## Zn_3 on clean TiC(100), before reaction with the surface
PBEsol results
remark: the same calculation in r2SCAN+rVV10 missed its lab check
energy of the heaped or upright form less the flat-lying form: 0.33 eV

## Ni3 adsorbed on single-layer 1T-PtSe$_{2}$, before reaction with the surface
rev-vdW-DF2 results
remark: the same calculation in r2SCAN+rVV10 missed its lab check; rests on an intact structure that is metastable against reacting with the surface
energy of the heaped or upright form less the flat-lying form: 0.75 eV

## Au_2 cluster on monolayer MoTe$_{2}$, before reaction with the surface
rev-vdW-DF2 results
remark: the same calculation in r2SCAN+rVV10 missed its lab check
energy of the heaped or upright form less the flat-lying form: -0.12 eV

## a 6-atom Pd cluster on Rh(111), unreacted with the surface
r²SCAN+rVV10 results
remark: this method missed its lab check; a larger cell may hold a lower, longer shape; the program warned about an electronic state; the slab's magnetism may be an artefact
energy of the heaped or upright form less the flat-lying form: 1.14 eV

## supported Rh_3 cluster on bare m-WO$_{3}$(001), before reaction with the surface
rev-vdW-DF2 results
remark: the same calculation in r2SCAN+rVV10 missed its lab check; an atom lies within the surface; the flat form isn't level
energy of the heaped or upright form less the flat-lying form: 0.57 eV

## rhenium cluster containing 4 atoms on alpha-cristobalite SiO$_{2}$(101), single silanol density 4.9 per nm², before reaction with the surface
rev-vdW-DF2 results
remark: the same calculation in r2SCAN+rVV10 missed its lab check; may include a change of the surface itself; rests on an intact structure that is metastable against reacting with the surface; the flat form isn't level
energy of the heaped or upright form less the flat-lying form: 0.02 eV

## Fe_3 adsorbed on pristine rutile TiO$_{2}$(110), before reaction with the surface
PBEsol results
remark: the same calculation in r2SCAN+rVV10 missed its lab check; depends on the slab's thickness
energy of the heaped or upright form less the flat-lying form: 0.62 eV

## a 2-atom Zn cluster on β-Si3N4(10-10) with 4.5 NH2 and 4.5 NH per nm², unreacted with the surface
HSE06+D3(BJ)//r²SCAN+rVV10 results
remark: the same calculation in r2SCAN+rVV10 missed its lab check
energy of the heaped or upright form less the flat-lying form: 0.27 eV

## Fe_5 on F-terminated TiN(111), F filling every site of the next N layer, before reaction with the surface
r²SCAN+rVV10 results
remark: this method missed its lab check; a larger cell may hold a lower, longer shape; rests on an intact structure that is metastable against reacting with the surface; an idealized termination
energy of the heaped or upright form less the flat-lying form: -1.02 eV

## 5-atom Zn cluster on the hydroxylated m-HfO$_{2}$ ($\bar{1}$11) surface, with terminal and bridging OH coverages of 2.3 and 2.3 nm⁻², before reaction with the surface
PBEsol results
remark: the same calculation in r2SCAN+rVV10 missed its lab check; the flat form isn't level
energy of the heaped or upright form less the flat-lying form: -0.71 eV

## a 4-atom Mo cluster on bare monoclinic ZrO2(-111), unreacted with the surface
HSE06+D3(BJ)//r²SCAN+rVV10 results
remark: the same calculation in r2SCAN+rVV10 missed its lab check; the program warned about an electronic state
energy of the heaped or upright form less the flat-lying form: 0.34 eV

## 6-atom zinc cluster on oxygen-covered Ru(0001) (1/4 monolayer, hcp hollows, 2×2), before reaction with the surface
r²SCAN+rVV10 results
remark: this method missed its lab check; a larger cell may hold a lower, longer shape; rests on an intact structure that is metastable against reacting with the surface; the slab's magnetism may be an artefact
energy of the heaped or upright form less the flat-lying form: 0.57 eV

## 5-atom Ag cluster on bare CoSi$_{2}$(111), ending in a Si-Co-Si trilayer, before reaction with the surface
r²SCAN+rVV10 results
remark: this method missed its lab check
energy of the heaped or upright form less the flat-lying form: 0.61 eV

## Re5 on S-deficient monolayer MoS$_{2}$ (freestanding, one S vacancy per 16 top S sites), before reaction with the surface
r²SCAN+rVV10 results
remark: this method missed its lab check; rests on an intact structure that is metastable against reacting with the surface; the flat form isn't level
energy of the heaped or upright form less the flat-lying form: -1.98 eV

## a 3-atom Zn cluster on bare RuAl(110), unreacted with the surface
PBEsol results
remark: the same calculation in r2SCAN+rVV10 missed its lab check
energy of the heaped or upright form less the flat-lying form: 1.48 eV

## Bi4 adsorbed on single-layer 1T-SnS$_{2}$, before reaction with the surface
HSE06+D3(BJ)//r²SCAN+rVV10 results
remark: the same calculation in r2SCAN+rVV10 missed its lab check
energy of the heaped or upright form less the flat-lying form: -1.38 eV

## Sn_5 on clean TaC(100), before reaction with the surface
RPBE results
remark: the same calculation in r2SCAN+rVV10 missed its lab check; a larger cell may hold a lower, longer shape
energy of the heaped or upright form less the flat-lying form: 0.58 eV

## Ta_5 cluster on monolayer MoSe$_{2}$, before reaction with the surface
rev-vdW-DF2 results
remark: the same calculation in r2SCAN+rVV10 missed its lab check; a larger cell may hold a lower, longer shape; rests on an intact structure that is metastable against reacting with the surface; the flat form isn't level
energy of the heaped or upright form less the flat-lying form: -1.93 eV

## adsorbed Mn cluster of size n = 5 on Ir(111), before reaction with the surface
PBEsol results
remark: the same calculation in r2SCAN+rVV10 missed its lab check
energy of the heaped or upright form less the flat-lying form: 1.45 eV

## Ag_5 on clean RuO$_{2}$(110), before reaction with the surface
RPBE results
remark: the same calculation in r2SCAN+rVV10 missed its lab check; the slab's magnetism may be an artefact
energy of the heaped or upright form less the flat-lying form: -0.42 eV

## Mn_3 on clean GaAs(110), before reaction with the surface
PBEsol results
remark: the same calculation in r2SCAN+rVV10 missed its lab check; may include a change of the surface itself; an atom lies within the surface; rests on an intact structure that is metastable against reacting with the surface
energy of the heaped or upright form less the flat-lying form: -0.23 eV

## Mn_4 on clean β-Mo$_{2}$N(001), before reaction with the surface
PBEsol results
remark: the same calculation in r2SCAN+rVV10 missed its lab check; its magnetic state differs between methods
energy of the heaped or upright form less the flat-lying form: 1.35 eV

## a 4-atom Re cluster on bare MgO(100), unreacted with the surface
PBEsol results
remark: the same calculation in r2SCAN+rVV10 missed its lab check
energy of the heaped or upright form less the flat-lying form: 0.62 eV

## Cu_5 on clean IrO$_{2}$(110), before reaction with the surface
PBEsol results
remark: the same calculation in r2SCAN+rVV10 missed its lab check; may include a change of the surface itself; the thin slab distorts
energy of the heaped or upright form less the flat-lying form: -0.49 eV